Simulation summary

crystal & symmetry & case & method & frequency at 50% cumulative lattice thermal conductivity for 100 nm grains [1/cm] & frequency at 90% cumulative lattice thermal conductivity for 100 nm grains [1/cm] \\
\hline
δ-Y2S3 & P21/m, no. 11 & at 300 K & r2SCAN & 61 & 140 \\